Computed values

PdAg [P63/mmc], (10-12) surface / DFT-r2SCAN / surface energy per unit area: 1.32 J m⁻²
MgSi10C10 [P3m1], temperature: 300 / DFT-r2SCAN / c-axis phonon thermal conductivity κ_ph at T = 300 K (Boltzmann transport equation, r²SCAN meta-GGA): 51.15 W/(m K)
Zn3MnO4 [I-42m] / r2SCAN+U / theoretical energy gap: 0.74 eV
δ-Sb2Te / DFT-r2SCAN / v_F (rms): 6.26 10⁵ m/s / a-axis plasma frequency: 1.57 eV / intraband plasma frequency for b-axis polarisation: 1.57 eV / c-axis plasma frequency: 0.89 eV
Na2ScIn3Te6 [R-3m] / r2SCAN+rVV10 / enthalpy of formation: -0.84 eV atom⁻¹
KAg5Si3O9 [P2_12_12_1] / DFT-r2SCAN / magnetization M: 0.00 μ_B/atom
In3Se4 [R-3m] / r2SCAN with the coupling to phonons / electronic heat capacity coefficient γ_el (r2SCAN functional): 3.92 mJ/(mol K²)
Na2BiSbSe4 [C2] / r2SCAN, of the electrons alone, at long wavelengths / birefringence: 0.636 / optical refractive index: 3.184
ScZrN2 [P4/mmm] / DFT-r2SCAN / mean atomic volume: 11.7 Å³/atom
Ni2GeO4 [Fd-3m], temperature: 300 / Boltzmann equation in r2SCAN+U (remark: without scattering by spins) / average κ_lat (r2SCAN+U, 300 K): 35.8 W/(m K) / lattice thermal conductivity along the least conductive direction at 300 K (BTE, r2SCAN+U): 35.85 W/(m K) / ratio of maximum to minimum directional lattice thermal conductivity at 300 K from the Boltzmann transport equation with r2SCAN+U: 1.00
LiNiPdSb [P4/nmm] / DFT-r2SCAN / volumetric mass density: 8.44 g/cm3 / energy relative to the most stable decomposition products: 36 meV/atom / cohesive energy: 3.65 eV atom⁻¹ / total DOS at the Fermi energy: 0.45 per eV per atom
Ta6InSb [Pm-3] / DFT-r2SCAN / volumetric mass density: 14.85 g/cm3 / energy relative to the most stable decomposition products: 66 meV/atom / cohesive energy: 6.64 eV atom⁻¹ / total DOS at the Fermi energy: 1.24 per eV per atom